Calculated properties

Li$_2$MgS$_4$Si [Pmn2$_1$] (temperature: 300, mass of: Li, mass: 108.0) was studied in Boltzmann equation in r2SCAN+rVV10, with Li's mass set to 108, where its directionally averaged κ$_L$ at 300 K from the r2SCAN phonon BTE with one element's mass altered equals 4.16 W m-1 K-1, its r2SCAN Boltzmann-transport lattice thermal conductivity κ$_l$ along the best-conducting direction at 300 K after mass substitution on one element equals 4.87 W m-1 K-1, its r2SCAN BTE phonon thermal conductivity κ$_{ph}$ in the direction of poorest heat conduction at 300 K, with one element assigned a different mass equals 3.18 W m-1 K-1, its r2SCAN-BTE phonon thermal conductivity anisotropy factor (highest/lowest direction) at 300 K after changing the atomic mass of one element equals 1.53, its mean phonon thermal conductivity of the isotopically pure crystal at 300 K from the Boltzmann transport equation in r2SCAN, with the mass of one element altered equals 4.34 W m-1 K-1 and its r²SCAN BTE mode-averaged phonon linewidth normalized by frequency at 300 K with mass substitution on one element equals 1.80 %.

Within Boltzmann equation in r2SCAN, with In's mass set to 175, In$_2$Mn$_2$O$_7$ [Fd$\bar{3}$m] (temperature: 300, mass of: In, mass: 175.0) (remark: without scattering by spins) is found to have a directionally averaged κ$_L$ at 300 K from the r2SCAN phonon BTE with one element's mass altered of 2.85 W m-1 K-1, a r2SCAN Boltzmann-transport lattice thermal conductivity κ$_l$ along the best-conducting direction at 300 K after mass substitution on one element of 2.85 W m-1 K-1, a r2SCAN BTE phonon thermal conductivity κ$_{ph}$ in the direction of poorest heat conduction at 300 K, with one element assigned a different mass of 2.85 W m-1 K-1, a r2SCAN-BTE phonon thermal conductivity anisotropy factor (highest/lowest direction) at 300 K after changing the atomic mass of one element of 1.00, a mean phonon thermal conductivity of the isotopically pure crystal at 300 K from the Boltzmann transport equation in r2SCAN, with the mass of one element altered of 2.86 W m-1 K-1 and a κ$_L$ along a at 300 K (BTE, r2SCAN, one element's mass modified) of 2.85 W m-1 K-1.

O$_8$TiW$_2$ [C2/c] (temperature: 300, mass of: Ti, mass: 91.2) was studied in Boltzmann equation in r2SCAN, with Ti's mass set to 91.2, where its directionally averaged κ$_L$ at 300 K from the r2SCAN phonon BTE with one element's mass altered equals 2.45 W m-1 K-1, its r2SCAN Boltzmann-transport lattice thermal conductivity κ$_l$ along the best-conducting direction at 300 K after mass substitution on one element equals 2.58 W m-1 K-1, its r2SCAN BTE phonon thermal conductivity κ$_{ph}$ in the direction of poorest heat conduction at 300 K, with one element assigned a different mass equals 2.24 W m-1 K-1, its r2SCAN-BTE phonon thermal conductivity anisotropy factor (highest/lowest direction) at 300 K after changing the atomic mass of one element equals 1.16, its mean phonon thermal conductivity of the isotopically pure crystal at 300 K from the Boltzmann transport equation in r2SCAN, with the mass of one element altered equals 2.45 W m-1 K-1 and its r²SCAN BTE mode-averaged phonon linewidth normalized by frequency at 300 K with mass substitution on one element equals 3.25 %.

Within Boltzmann equation in r2SCAN, with O's mass set to 4, zircon-type lutetium orthovanadate (temperature: 300, mass of: O, mass: 4.0) is found to have a directionally averaged κ$_L$ at 300 K from the r2SCAN phonon BTE with one element's mass altered of 13.14 W m-1 K-1, a r2SCAN Boltzmann-transport lattice thermal conductivity κ$_l$ along the best-conducting direction at 300 K after mass substitution on one element of 15.40 W m-1 K-1, a r2SCAN BTE phonon thermal conductivity κ$_{ph}$ in the direction of poorest heat conduction at 300 K, with one element assigned a different mass of 12.01 W m-1 K-1, a r2SCAN-BTE phonon thermal conductivity anisotropy factor (highest/lowest direction) at 300 K after changing the atomic mass of one element of 1.28, a mean phonon thermal conductivity of the isotopically pure crystal at 300 K from the Boltzmann transport equation in r2SCAN, with the mass of one element altered of 13.14 W m-1 K-1 and a r²SCAN BTE mode-averaged phonon linewidth normalized by frequency at 300 K with mass substitution on one element of 1.86 %.

chalcopyrite CuBSe2 [I-42d] (temperature: 300, mass of: B, mass: 40.0) was studied in Boltzmann equation in r2SCAN, with B's mass set to 40, where its directionally averaged κ$_L$ at 300 K from the r2SCAN phonon BTE with one element's mass altered equals 6.93 W m-1 K-1, its r2SCAN Boltzmann-transport lattice thermal conductivity κ$_l$ along the best-conducting direction at 300 K after mass substitution on one element equals 7.73 W m-1 K-1, its r2SCAN BTE phonon thermal conductivity κ$_{ph}$ in the direction of poorest heat conduction at 300 K, with one element assigned a different mass equals 6.53 W m-1 K-1, its r2SCAN-BTE phonon thermal conductivity anisotropy factor (highest/lowest direction) at 300 K after changing the atomic mass of one element equals 1.18, its mean phonon thermal conductivity of the isotopically pure crystal at 300 K from the Boltzmann transport equation in r2SCAN, with the mass of one element altered equals 7.10 W m-1 K-1 and its r²SCAN BTE mode-averaged phonon linewidth normalized by frequency at 300 K with mass substitution on one element equals 1.40 %.

Ca$_2$Li$_4$MgN$_6$Si$_2$ [C2/m] (temperature: 300, mass of: Li, mass: 1.0) was studied in Boltzmann equation in r2SCAN, with Li's mass set to 1, where its directionally averaged κ$_L$ at 300 K from the r2SCAN phonon BTE with one element's mass altered equals 11.93 W m-1 K-1, its r2SCAN Boltzmann-transport lattice thermal conductivity κ$_l$ along the best-conducting direction at 300 K after mass substitution on one element equals 16.35 W m-1 K-1, its r2SCAN BTE phonon thermal conductivity κ$_{ph}$ in the direction of poorest heat conduction at 300 K, with one element assigned a different mass equals 9.03 W m-1 K-1, its r2SCAN-BTE phonon thermal conductivity anisotropy factor (highest/lowest direction) at 300 K after changing the atomic mass of one element equals 1.81, its mean phonon thermal conductivity of the isotopically pure crystal at 300 K from the Boltzmann transport equation in r2SCAN, with the mass of one element altered equals 12.20 W m-1 K-1 and its r²SCAN BTE mode-averaged phonon linewidth normalized by frequency at 300 K with mass substitution on one element equals 1.50 %.

Within Boltzmann equation in r2SCAN, with Mo's mass set to 183.8, wurtzite-derived MoN$_4$Zn$_3$ (temperature: 300, grain: 20, mass of: Mo, mass: 183.8) is found to have a directionally averaged κ$_L$ at 300 K from the r2SCAN phonon BTE with one element's mass altered of 35.42 W m-1 K-1, a r2SCAN Boltzmann-transport lattice thermal conductivity κ$_l$ along the best-conducting direction at 300 K after mass substitution on one element of 39.01 W m-1 K-1, a r2SCAN BTE phonon thermal conductivity κ$_{ph}$ in the direction of poorest heat conduction at 300 K, with one element assigned a different mass of 32.00 W m-1 K-1, a r2SCAN-BTE phonon thermal conductivity anisotropy factor (highest/lowest direction) at 300 K after changing the atomic mass of one element of 1.22, a mean phonon thermal conductivity of the isotopically pure crystal at 300 K from the Boltzmann transport equation in r2SCAN, with the mass of one element altered of 42.06 W m-1 K-1 and a r²SCAN BTE mode-averaged phonon linewidth normalized by frequency at 300 K with mass substitution on one element of 0.60 %.

GaS$_4$Sb [P2/m] (temperature: 300, mass of: Ga, mass: 114.8) was studied in Boltzmann equation in r2SCAN+rVV10, with Ga's mass set to 114.8, where its directionally averaged κ$_L$ at 300 K from the r2SCAN phonon BTE with one element's mass altered equals 4.89 W m-1 K-1, its r2SCAN Boltzmann-transport lattice thermal conductivity κ$_l$ along the best-conducting direction at 300 K after mass substitution on one element equals 6.70 W m-1 K-1, its r2SCAN BTE phonon thermal conductivity κ$_{ph}$ in the direction of poorest heat conduction at 300 K, with one element assigned a different mass equals 1.67 W m-1 K-1, its r2SCAN-BTE phonon thermal conductivity anisotropy factor (highest/lowest direction) at 300 K after changing the atomic mass of one element equals 4.00, its mean phonon thermal conductivity of the isotopically pure crystal at 300 K from the Boltzmann transport equation in r2SCAN, with the mass of one element altered equals 4.91 W m-1 K-1 and its r²SCAN BTE mode-averaged phonon linewidth normalized by frequency at 300 K with mass substitution on one element equals 3.40 %.

Within Boltzmann equation in r2SCAN+rVV10, with Mg's mass set to 40.1, MgZn2As2 [P-3m1] (temperature: 300, mass of: Mg, mass: 40.1) is found to have a directionally averaged κ$_L$ at 300 K from the r2SCAN phonon BTE with one element's mass altered of 2.63 W m-1 K-1, a r2SCAN Boltzmann-transport lattice thermal conductivity κ$_l$ along the best-conducting direction at 300 K after mass substitution on one element of 2.92 W m-1 K-1, a r2SCAN BTE phonon thermal conductivity κ$_{ph}$ in the direction of poorest heat conduction at 300 K, with one element assigned a different mass of 2.07 W m-1 K-1, a r2SCAN-BTE phonon thermal conductivity anisotropy factor (highest/lowest direction) at 300 K after changing the atomic mass of one element of 1.41, a mean phonon thermal conductivity of the isotopically pure crystal at 300 K from the Boltzmann transport equation in r2SCAN, with the mass of one element altered of 2.65 W m-1 K-1 and a r²SCAN BTE mode-averaged phonon linewidth normalized by frequency at 300 K with mass substitution on one element of 4.97 %.

PbNb2O6 [C2/c] (temperature: 300, mass of: Pb, mass: 118.7) was studied in Boltzmann equation in r2SCAN, with Pb's mass set to 118.7, where its directionally averaged κ$_L$ at 300 K from the r2SCAN phonon BTE with one element's mass altered equals 3.28 W m-1 K-1, its r2SCAN Boltzmann-transport lattice thermal conductivity κ$_l$ along the best-conducting direction at 300 K after mass substitution on one element equals 3.97 W m-1 K-1, its r2SCAN BTE phonon thermal conductivity κ$_{ph}$ in the direction of poorest heat conduction at 300 K, with one element assigned a different mass equals 2.57 W m-1 K-1, its r2SCAN-BTE phonon thermal conductivity anisotropy factor (highest/lowest direction) at 300 K after changing the atomic mass of one element equals 1.54, its mean phonon thermal conductivity of the isotopically pure crystal at 300 K from the Boltzmann transport equation in r2SCAN, with the mass of one element altered equals 3.28 W m-1 K-1 and its r²SCAN BTE mode-averaged phonon linewidth normalized by frequency at 300 K with mass substitution on one element equals 2.69 %.

As$_4$BeCdGe$_2$ [I$\bar{4}$] (temperature: 300, grain: 20, mass of: Be, mass: 72.6) was studied in Boltzmann equation in r2SCAN, with Be's mass set to 72.6, where its directionally averaged κ$_L$ at 300 K from the r2SCAN phonon BTE with one element's mass altered equals 11.36 W m-1 K-1, its r2SCAN Boltzmann-transport lattice thermal conductivity κ$_l$ along the best-conducting direction at 300 K after mass substitution on one element equals 11.65 W m-1 K-1, its r2SCAN BTE phonon thermal conductivity κ$_{ph}$ in the direction of poorest heat conduction at 300 K, with one element assigned a different mass equals 10.80 W m-1 K-1, its r2SCAN-BTE phonon thermal conductivity anisotropy factor (highest/lowest direction) at 300 K after changing the atomic mass of one element equals 1.08, its mean phonon thermal conductivity of the isotopically pure crystal at 300 K from the Boltzmann transport equation in r2SCAN, with the mass of one element altered equals 11.56 W m-1 K-1 and its r²SCAN BTE mode-averaged phonon linewidth normalized by frequency at 300 K with mass substitution on one element equals 0.82 %.

Within Boltzmann equation in r2SCAN, with Ag's mass set to 63.5, AgAlTe2 [I-42d] (temperature: 300, grain: 20, mass of: Ag, mass: 63.5) is found to have a directionally averaged κ$_L$ at 300 K from the r2SCAN phonon BTE with one element's mass altered of 2.36 W m-1 K-1, a r2SCAN Boltzmann-transport lattice thermal conductivity κ$_l$ along the best-conducting direction at 300 K after mass substitution on one element of 2.46 W m-1 K-1, a r2SCAN BTE phonon thermal conductivity κ$_{ph}$ in the direction of poorest heat conduction at 300 K, with one element assigned a different mass of 2.18 W m-1 K-1, a r2SCAN-BTE phonon thermal conductivity anisotropy factor (highest/lowest direction) at 300 K after changing the atomic mass of one element of 1.13, a mean phonon thermal conductivity of the isotopically pure crystal at 300 K from the Boltzmann transport equation in r2SCAN, with the mass of one element altered of 2.38 W m-1 K-1 and a r²SCAN BTE mode-averaged phonon linewidth normalized by frequency at 300 K with mass substitution on one element of 2.10 %.

Within Boltzmann equation in r2SCAN, with Mg's mass set to 89, CuInMgTe$_3$ [C222$_1$] (temperature: 300, mass of: Mg, mass: 89.0) is found to have a directionally averaged κ$_L$ at 300 K from the r2SCAN phonon BTE with one element's mass altered of 5.99 W m-1 K-1, a r2SCAN Boltzmann-transport lattice thermal conductivity κ$_l$ along the best-conducting direction at 300 K after mass substitution on one element of 6.53 W m-1 K-1, a r2SCAN BTE phonon thermal conductivity κ$_{ph}$ in the direction of poorest heat conduction at 300 K, with one element assigned a different mass of 5.16 W m-1 K-1, a r2SCAN-BTE phonon thermal conductivity anisotropy factor (highest/lowest direction) at 300 K after changing the atomic mass of one element of 1.27, a mean phonon thermal conductivity of the isotopically pure crystal at 300 K from the Boltzmann transport equation in r2SCAN, with the mass of one element altered of 6.08 W m-1 K-1 and a r²SCAN BTE mode-averaged phonon linewidth normalized by frequency at 300 K with mass substitution on one element of 1.45 %.

Within Boltzmann equation in r2SCAN, with F's mass set to 1, CFLaN$_2$ [Cmcm] (temperature: 300, mass of: F, mass: 1.0) is found to have a directionally averaged κ$_L$ at 300 K from the r2SCAN phonon BTE with one element's mass altered of 6.05 W m-1 K-1, a r2SCAN Boltzmann-transport lattice thermal conductivity κ$_l$ along the best-conducting direction at 300 K after mass substitution on one element of 6.59 W m-1 K-1, a r2SCAN BTE phonon thermal conductivity κ$_{ph}$ in the direction of poorest heat conduction at 300 K, with one element assigned a different mass of 5.57 W m-1 K-1, a r2SCAN-BTE phonon thermal conductivity anisotropy factor (highest/lowest direction) at 300 K after changing the atomic mass of one element of 1.18, a mean phonon thermal conductivity of the isotopically pure crystal at 300 K from the Boltzmann transport equation in r2SCAN, with the mass of one element altered of 6.05 W m-1 K-1 and a r²SCAN BTE mode-averaged phonon linewidth normalized by frequency at 300 K with mass substitution on one element of 2.06 %.

ordered Mg$_{0.5}$Cd$_{0.5}$S [Pmn2$_1$] (temperature: 300, mass of: S, mass: 79.0) was studied in Boltzmann equation in r2SCAN+rVV10, with S's mass set to 79, where its directionally averaged κ$_L$ at 300 K from the r2SCAN phonon BTE with one element's mass altered equals 6.68 W m-1 K-1, its r2SCAN Boltzmann-transport lattice thermal conductivity κ$_l$ along the best-conducting direction at 300 K after mass substitution on one element equals 8.01 W m-1 K-1, its r2SCAN BTE phonon thermal conductivity κ$_{ph}$ in the direction of poorest heat conduction at 300 K, with one element assigned a different mass equals 5.75 W m-1 K-1, its r2SCAN-BTE phonon thermal conductivity anisotropy factor (highest/lowest direction) at 300 K after changing the atomic mass of one element equals 1.39, its mean phonon thermal conductivity of the isotopically pure crystal at 300 K from the Boltzmann transport equation in r2SCAN, with the mass of one element altered equals 6.81 W m-1 K-1 and its r²SCAN BTE mode-averaged phonon linewidth normalized by frequency at 300 K with mass substitution on one element equals 1.10 %.

As$_2$CaMgSr [Cmc2$_1$] (temperature: 300, mass of: Sr, mass: 40.1) was studied in Boltzmann equation in r2SCAN+rVV10, with Sr's mass set to 40.1, where its directionally averaged κ$_L$ at 300 K from the r2SCAN phonon BTE with one element's mass altered equals 3.10 W m-1 K-1, its r2SCAN Boltzmann-transport lattice thermal conductivity κ$_l$ along the best-conducting direction at 300 K after mass substitution on one element equals 4.19 W m-1 K-1, its r2SCAN BTE phonon thermal conductivity κ$_{ph}$ in the direction of poorest heat conduction at 300 K, with one element assigned a different mass equals 2.43 W m-1 K-1, its r2SCAN-BTE phonon thermal conductivity anisotropy factor (highest/lowest direction) at 300 K after changing the atomic mass of one element equals 1.73, its mean phonon thermal conductivity of the isotopically pure crystal at 300 K from the Boltzmann transport equation in r2SCAN, with the mass of one element altered equals 3.13 W m-1 K-1 and its r²SCAN BTE mode-averaged phonon linewidth normalized by frequency at 300 K with mass substitution on one element equals 1.38 %.

Within Boltzmann equation in r2SCAN+D4, with Se's mass set to 32.1, Ge4SeS3 [P-1] (temperature: 300, mass of: Se, mass: 32.1) is found to have a directionally averaged κ$_L$ at 300 K from the r2SCAN phonon BTE with one element's mass altered of 4.39 W m-1 K-1, a r2SCAN Boltzmann-transport lattice thermal conductivity κ$_l$ along the best-conducting direction at 300 K after mass substitution on one element of 8.29 W m-1 K-1, a r2SCAN BTE phonon thermal conductivity κ$_{ph}$ in the direction of poorest heat conduction at 300 K, with one element assigned a different mass of 1.31 W m-1 K-1, a r2SCAN-BTE phonon thermal conductivity anisotropy factor (highest/lowest direction) at 300 K after changing the atomic mass of one element of 6.32, a mean phonon thermal conductivity of the isotopically pure crystal at 300 K from the Boltzmann transport equation in r2SCAN, with the mass of one element altered of 4.60 W m-1 K-1 and a r²SCAN BTE mode-averaged phonon linewidth normalized by frequency at 300 K with mass substitution on one element of 1.20 %.

Within Boltzmann equation in r2SCAN, with Os's mass set to 101.1, GeOs [P2$_1$3] (temperature: 300, mass of: Os, mass: 101.1) is found to have a directionally averaged κ$_L$ at 300 K from the r2SCAN phonon BTE with one element's mass altered of 10.87 W m-1 K-1, a r2SCAN Boltzmann-transport lattice thermal conductivity κ$_l$ along the best-conducting direction at 300 K after mass substitution on one element of 10.87 W m-1 K-1, a r2SCAN BTE phonon thermal conductivity κ$_{ph}$ in the direction of poorest heat conduction at 300 K, with one element assigned a different mass of 10.87 W m-1 K-1, a r2SCAN-BTE phonon thermal conductivity anisotropy factor (highest/lowest direction) at 300 K after changing the atomic mass of one element of 1.00, a mean phonon thermal conductivity of the isotopically pure crystal at 300 K from the Boltzmann transport equation in r2SCAN, with the mass of one element altered of 11.12 W m-1 K-1 and a r²SCAN BTE mode-averaged phonon linewidth normalized by frequency at 300 K with mass substitution on one element of 0.70 %.

lanthanum magnesium titanate [P2$_1$/c] (temperature: 300, mass of: La, mass: 45.0) was studied in Boltzmann equation in r2SCAN, with La's mass set to 45, where its directionally averaged κ$_L$ at 300 K from the r2SCAN phonon BTE with one element's mass altered equals 5.50 W m-1 K-1, its r2SCAN Boltzmann-transport lattice thermal conductivity κ$_l$ along the best-conducting direction at 300 K after mass substitution on one element equals 6.14 W m-1 K-1, its r2SCAN BTE phonon thermal conductivity κ$_{ph}$ in the direction of poorest heat conduction at 300 K, with one element assigned a different mass equals 5.05 W m-1 K-1, its r2SCAN-BTE phonon thermal conductivity anisotropy factor (highest/lowest direction) at 300 K after changing the atomic mass of one element equals 1.22, its mean phonon thermal conductivity of the isotopically pure crystal at 300 K from the Boltzmann transport equation in r2SCAN, with the mass of one element altered equals 5.52 W m-1 K-1 and its r²SCAN BTE mode-averaged phonon linewidth normalized by frequency at 300 K with mass substitution on one element equals 2.39 %.

HfMoSb$_4$ [Cm] (temperature: 300, mass of: Hf, mass: 96.0) was studied in Boltzmann equation in r2SCAN, with Hf's mass set to 96 (remark: without scattering by electrons), where its directionally averaged κ$_L$ at 300 K from the r2SCAN phonon BTE with one element's mass altered equals 7.45 W m-1 K-1, its r2SCAN Boltzmann-transport lattice thermal conductivity κ$_l$ along the best-conducting direction at 300 K after mass substitution on one element equals 7.98 W m-1 K-1, its r2SCAN BTE phonon thermal conductivity κ$_{ph}$ in the direction of poorest heat conduction at 300 K, with one element assigned a different mass equals 7.02 W m-1 K-1, its r2SCAN-BTE phonon thermal conductivity anisotropy factor (highest/lowest direction) at 300 K after changing the atomic mass of one element equals 1.14, its mean phonon thermal conductivity of the isotopically pure crystal at 300 K from the Boltzmann transport equation in r2SCAN, with the mass of one element altered equals 7.53 W m-1 K-1 and its κ$_L$ along a at 300 K (BTE, r2SCAN, one element's mass modified) equals 7.93 W m-1 K-1.

Br$_2$HLa [P6$_3$/mmc] (temperature: 300, mass of: H, mass: 6.0) was studied in Boltzmann equation in r2SCAN+rVV10, with H's mass set to 6, where its directionally averaged κ$_L$ at 300 K from the r2SCAN phonon BTE with one element's mass altered equals 6.25 W m-1 K-1, its r2SCAN Boltzmann-transport lattice thermal conductivity κ$_l$ along the best-conducting direction at 300 K after mass substitution on one element equals 8.77 W m-1 K-1, its r2SCAN BTE phonon thermal conductivity κ$_{ph}$ in the direction of poorest heat conduction at 300 K, with one element assigned a different mass equals 1.22 W m-1 K-1, its r2SCAN-BTE phonon thermal conductivity anisotropy factor (highest/lowest direction) at 300 K after changing the atomic mass of one element equals 7.21, its mean phonon thermal conductivity of the isotopically pure crystal at 300 K from the Boltzmann transport equation in r2SCAN, with the mass of one element altered equals 6.32 W m-1 K-1 and its r²SCAN BTE mode-averaged phonon linewidth normalized by frequency at 300 K with mass substitution on one element equals 0.92 %.

Within Boltzmann equation in r2SCAN, with Ba's mass set to 40.1, Ba$_6$S$_8$Zr [Fm$\bar{3}$m] (temperature: 300, mass of: Ba, mass: 40.1) is found to have a directionally averaged κ$_L$ at 300 K from the r2SCAN phonon BTE with one element's mass altered of 3.47 W m-1 K-1, a r2SCAN Boltzmann-transport lattice thermal conductivity κ$_l$ along the best-conducting direction at 300 K after mass substitution on one element of 3.47 W m-1 K-1, a r2SCAN BTE phonon thermal conductivity κ$_{ph}$ in the direction of poorest heat conduction at 300 K, with one element assigned a different mass of 3.47 W m-1 K-1, a r2SCAN-BTE phonon thermal conductivity anisotropy factor (highest/lowest direction) at 300 K after changing the atomic mass of one element of 1.00, a mean phonon thermal conductivity of the isotopically pure crystal at 300 K from the Boltzmann transport equation in r2SCAN, with the mass of one element altered of 3.49 W m-1 K-1 and a r²SCAN BTE mode-averaged phonon linewidth normalized by frequency at 300 K with mass substitution on one element of 1.50 %.

Cd$_2$MgS$_3$ [Cmc2$_1$] (temperature: 300, grain: 20, mass of: Mg, mass: 112.4) was studied in Boltzmann equation in r2SCAN, with Mg's mass set to 112.4, where its directionally averaged κ$_L$ at 300 K from the r2SCAN phonon BTE with one element's mass altered equals 11.80 W m-1 K-1, its r2SCAN Boltzmann-transport lattice thermal conductivity κ$_l$ along the best-conducting direction at 300 K after mass substitution on one element equals 12.68 W m-1 K-1, its r2SCAN BTE phonon thermal conductivity κ$_{ph}$ in the direction of poorest heat conduction at 300 K, with one element assigned a different mass equals 11.01 W m-1 K-1, its r2SCAN-BTE phonon thermal conductivity anisotropy factor (highest/lowest direction) at 300 K after changing the atomic mass of one element equals 1.15, its mean phonon thermal conductivity of the isotopically pure crystal at 300 K from the Boltzmann transport equation in r2SCAN, with the mass of one element altered equals 12.49 W m-1 K-1 and its r²SCAN BTE mode-averaged phonon linewidth normalized by frequency at 300 K with mass substitution on one element equals 0.65 %.

chalcopyrite BeP$_2$Sn (temperature: 300, grain: 20, mass of: P, mass: 74.9) was studied in Boltzmann equation in r2SCAN+rVV10, with P's mass set to 74.9, where its directionally averaged κ$_L$ at 300 K from the r2SCAN phonon BTE with one element's mass altered equals 31.64 W m-1 K-1, its r2SCAN Boltzmann-transport lattice thermal conductivity κ$_l$ along the best-conducting direction at 300 K after mass substitution on one element equals 32.01 W m-1 K-1, its r2SCAN BTE phonon thermal conductivity κ$_{ph}$ in the direction of poorest heat conduction at 300 K, with one element assigned a different mass equals 30.90 W m-1 K-1, its r2SCAN-BTE phonon thermal conductivity anisotropy factor (highest/lowest direction) at 300 K after changing the atomic mass of one element equals 1.04, its mean phonon thermal conductivity of the isotopically pure crystal at 300 K from the Boltzmann transport equation in r2SCAN, with the mass of one element altered equals 34.01 W m-1 K-1 and its r²SCAN BTE mode-averaged phonon linewidth normalized by frequency at 300 K with mass substitution on one element equals 0.24 %.